Computed values

a free-standing (001) film of 6 cation layers cut from monoclinic (P21/c) HfO2, with 2 × (O replaced by NH) on each face per 26 Å² cell
functional: r²SCAN+rVV10
remark: not checked against measurements; sensitive to the arrangement of H; the k-mesh can miss a band edge
E_ea relative to the bulk conduction-band edge (mean of both sides): 1.27 eV

freestanding (100)-oriented monoclinic Hf₀.₅Zr₀.₅O₂ (P21/c) thin film with a thickness of 6 cation layers, Hf and Zr in alternate planes, with 1 × (O replaced by 2 F) on each face per 27 Å² cell
functional: r²SCAN+rVV10
remark: not checked against measurements; the k-mesh can miss a band edge
χ (from bulk CBM, face with higher E_vac): 4.83 eV
E_ea relative to the bulk conduction-band edge (face with the lower vacuum energy): 4.72 eV

free-standing ZrO₂ slab (parent phase: non-polar orthorhombic Pbcn, orientation: (100), cation layers: 6), indexed on a 5.0 × 5.6 × 5.2 Å cell, with 1 H2O taken up on each face per 29 Å² cell
functional: HSE06 on r²SCAN+rVV10 geometries
remark: not checked against measurements; the Pbcn crystal isn't quite a minimum; sensitive to the arrangement of H; the k-mesh can miss a band edge
E_ea relative to the bulk conduction-band edge (mean of both sides): 1.81 eV